Simulation summary

In5RhHf (space group P4/mmm) was studied in GGA-PBEsol (remark: without LO-TO splitting), where its highest phonon wavenumber at q = 0 (without LO–TO splitting) equals 200 cm⁻¹.

Al3Co4Si (space group R3) was studied in GGA-PBEsol (remark: without LO-TO splitting), where its highest phonon wavenumber at q = 0 (without LO–TO splitting) equals 429 cm⁻¹.